BaNiO2 [Cmcm], Rh incorporated on the Ni sublattice (Rh(Ni)), 1 in 8 | r2SCAN meta-GGA | calculated energy of the lowest unoccupied state relative to the highest occupied state 0.137 eV
RbSr2TaO5 [Immm], (010) surface, 12.5 Å film | GGA-PBEsol | calculated VBM–CBM gap 2.09 eV
BaSr4O5 [C2/m], Se substituting for O (next to 2 Ba and 4 Sr), 6.67% Se | r2SCAN meta-GGA | calculated largest spacing between adjacent energy levels near the Fermi level 3.123 eV | calculated energy of the lowest unoccupied state relative to the highest occupied state 3.123 eV
ZnN6 [P1], Ag incorporated on the Zn sublattice (Ag(Zn)), 1 in 4 | SCAN | calculated largest spacing between adjacent energy levels near the Fermi level 3.186 eV | calculated energy of the lowest unoccupied state relative to the highest occupied state 0.441 eV